{"compound": "tetragonal Ca₅GaMg₄", "space_group": "P4/mmm", "method": "r2SCAN", "ħω_p (intraband, unscreened) [eV]": 4.95, "minimum principal-axis bare plasma energy ħω_p,min [eV]": 4.55, "lowest plasmon energy [eV]": 10.12, "Q_LSP (−ε′/ε″) at 633 nm": 0.83, "opaque-surface solar absorptance α_sol [%]": 31, "visible light transmission (VLT) through a 10 nm film [%]": 42}
{"compound": "tetragonal ordered CoPdAs₀.₅P₀.₅", "space_group": "P4mm", "method": "r2SCAN", "ħω_p (intraband, unscreened) [eV]": 2.53, "minimum principal-axis bare plasma energy ħω_p,min [eV]": 2.44, "lowest plasmon energy [eV]": 18.55, "opaque-surface solar absorptance α_sol [%]": 48, "visible light transmission (VLT) through a 10 nm film [%]": 27, "hyperbolic window width [eV]": 0.00}
{"compound": "ZrRhGa", "space_group": "P-62m", "method": "r2SCAN", "ħω_p (intraband, unscreened) [eV]": 3.16, "minimum principal-axis bare plasma energy ħω_p,min [eV]": 2.38, "lowest plasmon energy [eV]": 16.98, "opaque-surface solar absorptance α_sol [%]": 47, "visible light transmission (VLT) through a 10 nm film [%]": 16, "hyperbolic window width [eV]": 0.00}
{"compound": "Pd3Cu2Zn", "space_group": "P-3m1", "method": "r2SCAN", "ħω_p (intraband, unscreened) [eV]": 5.52, "minimum principal-axis bare plasma energy ħω_p,min [eV]": 5.46, "Q_LSP (−ε′/ε″) at 633 nm": 0.45, "opaque-surface solar absorptance α_sol [%]": 36, "visible light transmission (VLT) through a 10 nm film [%]": 25, "hyperbolic window width [eV]": 0.00}
{"compound": "triclinic AgOZr₆", "space_group": "P-1", "method": "r2SCAN", "ħω_p (intraband, unscreened) [eV]": 2.50, "minimum principal-axis bare plasma energy ħω_p,min [eV]": 2.09, "lowest plasmon energy [eV]": 15.15, "Q_LSP (−ε′/ε″) at 633 nm": 0.02, "opaque-surface solar absorptance α_sol [%]": 42, "visible light transmission (VLT) through a 10 nm film [%]": 22}
{"compound": "Mg5Au2Ga5", "space_group": "C2/m", "method": "r2SCAN", "ħω_p (intraband, unscreened) [eV]": 6.16, "minimum principal-axis bare plasma energy ħω_p,min [eV]": 5.33, "lowest plasmon energy [eV]": 12.52, "Q_LSP (−ε′/ε″) at 633 nm": 0.51, "opaque-surface solar absorptance α_sol [%]": 26, "visible light transmission (VLT) through a 10 nm film [%]": 16}
{"compound": "rhombohedral Al₈LaSr₃", "space_group": "R3m", "method": "r2SCAN", "ħω_p (intraband, unscreened) [eV]": 4.04, "minimum principal-axis bare plasma energy ħω_p,min [eV]": 3.76, "lowest plasmon energy [eV]": 12.68, "Q_LSP (−ε′/ε″) at 633 nm": 0.34, "opaque-surface solar absorptance α_sol [%]": 36, "visible light transmission (VLT) through a 10 nm film [%]": 23}
{"compound": "tetragonal AlGa₂Nb₅", "space_group": "I4/mcm", "method": "r2SCAN", "ħω_p (intraband, unscreened) [eV]": 3.34, "minimum principal-axis bare plasma energy ħω_p,min [eV]": 3.11, "lowest plasmon energy [eV]": 19.04, "opaque-surface solar absorptance α_sol [%]": 45, "visible light transmission (VLT) through a 10 nm film [%]": 22, "hyperbolic window width [eV]": 0.00}
{"compound": "FeNi2", "space_group": "Immm", "method": "r2SCAN", "ħω_p (intraband, unscreened) [eV]": 6.56, "minimum principal-axis bare plasma energy ħω_p,min [eV]": 6.18, "lowest plasmon energy [eV]": 11.55, "Q_LSP (−ε′/ε″) at 633 nm": 0.29, "opaque-surface solar absorptance α_sol [%]": 33, "visible light transmission (VLT) through a 10 nm film [%]": 16}
{"compound": "La2Pt9Al", "space_group": "Cmmm", "method": "r2SCAN", "ħω_p (intraband, unscreened) [eV]": 3.57, "minimum principal-axis bare plasma energy ħω_p,min [eV]": 3.36, "Q_LSP (−ε′/ε″) at 633 nm": 0.18, "opaque-surface solar absorptance α_sol [%]": 38, "visible light transmission (VLT) through a 10 nm film [%]": 19, "hyperbolic window width [eV]": 0.00}
{"compound": "orthorhombic AlC₂V₅", "space_group": "Immm", "method": "r2SCAN", "ħω_p (intraband, unscreened) [eV]": 3.38, "minimum principal-axis bare plasma energy ħω_p,min [eV]": 2.57, "lowest plasmon energy [eV]": 21.95, "opaque-surface solar absorptance α_sol [%]": 42, "visible light transmission (VLT) through a 10 nm film [%]": 20, "hyperbolic window width [eV]": 0.00}
{"compound": "tetragonal Ag₃AlCa₂Zn₄", "space_group": "P-4m2", "method": "r2SCAN", "ħω_p (intraband, unscreened) [eV]": 5.76, "minimum principal-axis bare plasma energy ħω_p,min [eV]": 4.19, "lowest plasmon energy [eV]": 10.73, "Q_LSP (−ε′/ε″) at 633 nm": 2.1, "opaque-surface solar absorptance α_sol [%]": 20, "visible light transmission (VLT) through a 10 nm film [%]": 39}